According to DFT (r2SCAN), a Ca substitutional on Sr (CaSr) in SrPdIn4 (No. 11) (on 1 of 4 sublattice sites) has a unit-cell edge length a of 4.552 Å, a lattice parameter b of 7.572 Å, a cell length c of 8.806 Å, a mean dopant–neighbour distance over the 17 closest atoms of 3.599 Å and a change in average atomic volume of -1.093 %.